{"formula": "Ni (single atom) / free-standing 1L h-BN with tetravacancy (1 N + 3 adjacent atoms missing)", "xc": "HSE06+rVV10 on r2SCAN+rVV10 geometries", "remark": "the same calculation in r2SCAN+rVV10 missed its lab check", "E_sheet + E_free atom − E_sheet+atom at the most stable site [eV]": 6.25, "transition-state energy relative to the isolated atom, for passage through the sheet [eV]": -6.20, "ΔE_min (ref. adatom on pristine sheet) [eV]": -6.02, "relative energy of the pass-through transition state (zero: adatom on pristine sheet) [eV]": -5.97}